Calculated properties

We ran r²SCAN on ruthenium-99 Mössbauer spectra of Ru3ZrB [Pm-3m, #221] and found that its Ru IS vs. Ru metal is -0.17 mm/s, its Ru quadrupole interaction eQV_zz is -0.73 mm/s, its EFG tensor eigenvalue V_zz for Ru is -9.37 ×10²¹ V/m² and its Ru-site field-gradient asymmetry parameter is 0.00.
We ran r2SCAN+rVV10 on Mg2BaP2 [Fddd, #70] and found that its Pugh's ductility index (B/G) is 2.69, its longitudinal sound velocity is 4.98 km s⁻¹, its sound velocity v_T (shear mode) is 2.48 km s⁻¹, its Debye velocity is 2.79 km s⁻¹, its Debye temperature is 283 K and its theoretical minimum κ_L is 0.64 W/(m K).
We ran r²SCAN on MgCu5Ge2 [P4/mmm] and found that its average volume per atom is 13.3 Å³ per atom.
When rhombohedral Sb2Se3 [R-3m, #166] is calculated with HSE, the calculated direct band gap is 0.32 eV, the bandgap calculated with spin–orbit coupling (SOC) is 0.19 eV and the calculated lowest direct bandgap including spin-orbit interaction is 0.19 eV. Measurements on Sb2Se3 (Pnma) find a smallest direct gap of 1.22 eV. Measurements on Sb2Se3 (orthorhombic, Pnma) find a band gap of 1.2 eV (0 K, approximate).
We ran r²SCAN on Mg3YCs2F12 [R-3m, #166] and found that its ρ × λ (worst axis) is 620 ×10⁻¹⁶ Ω m² and its current spin polarization is -100 %.
When La2Pd5Ga4 [Fmmm] is calculated with r²SCAN, the number of electrons in occupied 4s states per Ga atom is 1.2, the occupied Ga 4s band centre relative to E_F is -6.88 eV, the number of electrons in occupied 4p states per Ga atom is 2.1 and the occupied Ga 4p band centre relative to E_F is -3.06 eV.
We ran r²SCAN on InLa2TlO6 [P21/c, #14] and found that its number of electrons in occupied 6s states per Tl atom is 0.7, its centroid of the occupied Tl 6s PDOS (E_VBM = 0) is -5.49 eV, its number of electrons in occupied 6p states per Tl atom is 0.7, its centroid of the occupied Tl 6p PDOS (E_VBM = 0) is -2.69 eV, its number of electrons in occupied 5d states per La atom is 1.1 and its centroid of the occupied La 5d PDOS (E_VBM = 0) is -2.31 eV.
When BiRhPu [Pnma, #62] is calculated with r²SCAN, the average volume per atom is 23.2 Å³ per atom.
When Y6Sb3AsSe2 [C2/m, #12] is calculated with r2SCAN+rVV10, the ρ × λ (worst axis) is 27.6 ×10⁻¹⁶ Ω m².
When AgInS2 [R-3m] is calculated with r²SCAN, the bulk modulus is 76 GPa. Experiment gives AgInS2 (chalcopyrite, I-42d) a bulk modulus of 54.1 GPa.
When Sn3NiBa2 [Fmmm, #69] is calculated with r²SCAN, the ρ × λ (worst axis) is 69.3 ×10⁻¹⁶ Ω m².
We ran r²SCAN on Bi2GdO4At [P4/mmm, #123] and found that its magnetic moment per atom is 0.00 μB/atom.
When Tl3K2RbBr6 [C2/m, #12] is calculated with HSE, the calculated band gap E_g is 4.11 eV.
When UCe2CsS8 [P-1, #2] is calculated with r2SCAN+rVV10, the formation energy is -1.62 eV per atom.
We ran r²SCAN on Rh6VTi5 [Immm, #71] (remark: metallic, and in good metals electrons carry most of the heat) and found that its Pugh's ductility index (B/G) is 2.59, its longitudinal sound velocity is 6.00 km s⁻¹, its sound velocity v_T (shear mode) is 3.03 km s⁻¹, its Debye velocity is 3.39 km s⁻¹, its Debye temperature is 414 K and its theoretical minimum κ_L is 1.1 W/(m K).
When Zn2Ag3Ba [Cmcm, #63] is calculated with r²SCAN, the average Bader charge of Ba is 1.26 e, the average Bader charge of Ag is -0.48 e and the average Bader charge of Zn is 0.08 e.
When SrLa4As5 [Immm] is calculated with r2SCAN+rVV10, the EFG tensor eigenvalue V_zz for Sr is -2.38 ×10²¹ V/m², the Sr-site field-gradient asymmetry parameter is 0.60, the absolute value of eQV_zz/h at the strontium nucleus is 17.5 MHz and the highest nuclear quadrupole resonance frequency of strontium is 2.84 MHz.
We ran r²SCAN on ZrCuSrS3 [Cmcm, #63] and found that its ρ × λ (worst axis) is 510 ×10⁻¹⁶ Ω m² and its current spin polarization is 4 %.
We ran r²SCAN on GaCu [P6/mmm, #191] and found that its bare Drude plasma energy is 6.78 eV, its smallest principal Drude plasma energy ħω_p is 6.39 eV, its ħω of the lowest plasmon is 13.67 eV, its plasmonic quality factor −ε_1/ε_2 at 633 nm is 0.48, its solar absorptance at zero transmittance is 26 % and its daylight transmission at 10 nm thickness is 17 %.
We ran r²SCAN on CaLaAgZn [F-43m] and found that its bare Drude plasma energy is 3.85 eV, its ħω of the lowest plasmon is 3.58 eV, its transparency window width above the plasmon energy is 0.00 eV, its plasmonic quality factor −ε_1/ε_2 at 633 nm is 0.24, its solar absorptance at zero transmittance is 41 % and its daylight transmission at 10 nm thickness is 35 %.
We ran r²SCAN on D022 InPd3 and found that its partial DOS of Pd 4d states at E_F per eV and Pd atom is 0.27, its partial DOS of In 5s states at E_F per eV and In atom is 0.070 and its partial DOS of In 5p states at E_F per eV and In atom is 0.29.
When Bi4Pd8Se [Pmm2, #25] is calculated with r²SCAN, the ε″ (interband, 0.5 eV) is 101, the ε″ (interband, 0.75 eV) is 70, the ε″ (interband, 1 eV) is 50, the ε″ (interband, 1.25 eV) is 39, the ε″ (interband, 1.5 eV) is 27 and the ε″ (interband, 2 eV) is 20.
When GaIn2BiSe6 [C2/c, #15] is calculated with r2SCAN+rVV10 shifted to the HSE06 gap, the principal refractive index at 589 nm (45° from a) is 3.30, the refractive index for 589 nm light polarised parallel to the b-axis is 3.38 and the 589 nm refractive index for polarization 23° off the c-axis is 3.63.
When AlFe6Si [Cmmm, #65] is calculated with r²SCAN, the average Bader volume of Fe is 12.3 Å³, the average Bader volume of Al is 7.3 Å³ and the average Bader volume of Si is 13.8 Å³.